Calculated properties

| Formula | Space group | Case | Theory | Remark | Result |
|---|---|---|---|---|---|
| FeCaOTe | P2₁/m | - | PBEsol+SOC | - | max. atomic spin moment ms 3.184 μB; largest magnitude of the atomic orbital moment μL 0.088 μB |
| SrMg2Au2Sn2 | R-3m | - | PET-MAD-S 1.6 (machine-learned potential) | - | Voigt–Reuss–Hill shear modulus 25.26 GPa; isotropic Young's modulus in the Voigt–Reuss–Hill (VRH) scheme 65.25 GPa; elastic stiffness coefficient c11 120.2 GPa; elastic stiffness coefficient c12 38.50 GPa; elastic stiffness coefficient c13 25.25 GPa; elastic stiffness coefficient c33 71.12 GPa |
| NiPdSi2 | P4mm | - | DFT-HSE06 | - | atomic volume 12.7 Å3/atom |
| ordered Pb₂Bi₂Se₂.₅Te₂.₅ | Pm | (001) biaxial strain, ε∥ = +2.4%, ε⊥ = 0 | HSE06@PBE | - | computed E_gap 1.03 eV |
| LuCoF5 | C2/c | - | DFT-r2SCAN | - | computed E_gap 1.72 eV |
| calcium hexafluorotitanate | Fm3̄m | - | DFT-PBEsol | - | E_f -3.66 eV per atom |
| Ti₂V₂C₃ (titanium vanadium carbide) | R3m | - | PET-OMAD-S (machine-learned potential) | - | lowest q = 0 optical phonon frequency ν_opt (minus sign if imaginary) 121.0 cm^-1 |
| TiNbN (titanium niobium nitride) | P4/nmm | lattice fixed to that of ZrNbN | rSCAN | - | average DOS within approximately ±0.2 eV of the Fermi level 0.518 states/eV per atom |
| Fe-Cu compound FeCu₂ | P2₁/m | +4.5% shear deformation between [100] and [010] | PBEsol+DMFT | not the ground state | computed E_gap 0.00 eV |
| BaRhRuSn2 | P4/nmm | - | DFT-r2SCAN | doubtful | RI at 589 nm 2.144 |
| μ-Ni₆Ta₇ | - | - | MACE-MPA-0 (machine-learned potential) | - | Voigt–Reuss–Hill shear modulus 80.42 GPa; isotropic Young's modulus in the Voigt–Reuss–Hill (VRH) scheme 214.7 GPa; elastic stiffness coefficient c11 335.2 GPa; elastic stiffness coefficient c12 161.3 GPa; elastic stiffness coefficient c13 151.8 GPa; elastic stiffness coefficient c33 345.8 GPa |
| Sc-Ni-Cu compound Sc₃Ni₂Cu | P3̄m1 | - | DFT-r2SCAN | - | average DOS within approximately ±0.4 eV of the Fermi level 0.664 states/eV per atom; Voigt–Reuss–Hill shear modulus 44.38 GPa; isotropic Young's modulus in the Voigt–Reuss–Hill (VRH) scheme 117.3 GPa; elastic stiffness coefficient c11 170.5 GPa; elastic stiffness coefficient c12 80.99 GPa; elastic stiffness coefficient c13 76.94 GPa |